According to DFT-r2SCAN, K2Y4Cu4Se9 (space group C2/m) has a second-order elastic constant C44 of 26.2 GPa, a second-order elastic constant C55 of 26.6 GPa, a second-order elastic constant C66 of 33.6 GPa, a second-order elastic constant C15 of 4.7 GPa, a second-order elastic constant C25 of 0.7 GPa and a second-order elastic constant C35 of -2.2 GPa. At the r2SCAN+rVV10 level, Sr2Ca3Sb4 (space group P21/c) shows a second-order elastic constant C44 of 26.5 GPa, a second-order elastic constant C55 of 21.4 GPa, a second-order elastic constant C66 of 24.9 GPa, a second-order elastic constant C15 of 3.0 GPa, a second-order elastic constant C25 of -4.5 GPa and a second-order elastic constant C35 of 2.3 GPa. According to r2SCAN+rVV10, Sr3SnS4 (space group Pmm2) has a second-order elastic constant C11 of 96.4 GPa, a second-order elastic constant C12 of 18.4 GPa, a second-order elastic constant C13 of 44.7 GPa, a second-order elastic constant C22 of 121 GPa, a second-order elastic constant C23 of 17.7 GPa and a second-order elastic constant C33 of 87.9 GPa. At the DFT-r2SCAN level, BaTiO3 (space group P-3m1) shows a second-order elastic constant C11 of 266 GPa, a second-order elastic constant C12 of 91.0 GPa, a second-order elastic constant C13 of 73.7 GPa, a second-order elastic constant C33 of 325 GPa, a second-order elastic constant C44 of 57.4 GPa and a second-order elastic constant C14 of 5.0 GPa. According to DFT-r2SCAN, HoMn6Ge6 (space group P6/mmm) has a second-order elastic constant C11 of 268 GPa, a second-order elastic constant C12 of 65.1 GPa, a second-order elastic constant C13 of 57.2 GPa, a second-order elastic constant C33 of 321 GPa and a second-order elastic constant C44 of 84.3 GPa. At the DFT-r2SCAN level, CaV2O6 (space group C2/c) shows a second-order elastic constant C44 of 9.0 GPa, a second-order elastic constant C55 of 18.3 GPa, a second-order elastic constant C66 of 39.9 GPa, a second-order elastic constant C15 of -7.0 GPa, a second-order elastic constant C25 of -3.0 GPa and a second-order elastic constant C35 of -1.3 GPa. At the DFT-r2SCAN level, Sr2Ir3PdSi4 (space group P-4m2) shows a second-order elastic constant C11 of 178 GPa, a second-order elastic constant C12 of 113 GPa, a second-order elastic constant C13 of 120 GPa, a second-order elastic constant C33 of 178 GPa, a second-order elastic constant C44 of 61.5 GPa and a second-order elastic constant C66 of 18.0 GPa. At the DFT-r2SCAN level, Ta3IrN (space group Cmcm) shows a second-order elastic constant C11 of 426 GPa, a second-order elastic constant C12 of 221 GPa, a second-order elastic constant C13 of 209 GPa, a second-order elastic constant C22 of 413 GPa, a second-order elastic constant C23 of 223 GPa and a second-order elastic constant C33 of 461 GPa.